Computed values

At the EAM (force field) level, WPt5 (P-62m) shows a volume of 16 Å³ per atom. At the PET-OMAD-S (machine-learned potential) level, CuCo2Al3 (I4/mmm) shows a volume of 12 Å³ per atom. According to GGA-PBEsol, PdPt<sub>3</sub>Sc<sub>4</sub> (R-3m) has a volume of 17 Å³ per atom. At the GGA-PBEsol level, InMgPdZr (F-43m) shows a volume of 19 Å³ per atom. According to r²SCAN, Co<sub>4</sub>Si (I4/m) (ferromagnetic (001) planes stacked antiferromagnetically) has a volume of 10 Å³ per atom. According to r²SCAN, Ga<sub>4</sub>N<sub>7</sub>Y<sub>3</sub> (R3m) has a volume of 12 Å³ per atom. According to EAM (force field), Co<sub>2</sub>Fe<sub>3</sub> (P-3m1) has a volume of 13 Å³ per atom. According to rev-vdW-DF2, Al<sub>2</sub>Cu<sub>2</sub>Se<sub>3</sub>Te (Pm) has a volume of 24 Å³ per atom. According to PET-OMat-S (machine-learned potential), SiGe (P-4m2) (+1% biaxial strain in the (100) plane) has a volume of 22 Å³ per atom. At the mBEEF level, Ge<sub>3</sub>Sn (P-4m2) shows a volume of 26 Å³ per atom. According to GGA-PBEsol, Ni<sub>2</sub>PtTi (P4/mmm) (-1.5% equibiaxial strain in (001)) has a volume of 12 Å³ per atom. According to r2SCAN+rVV10, CrCs<sub>2</sub>F<sub>6</sub>Tl (Fm-3m) has a volume of 19 Å³ per atom.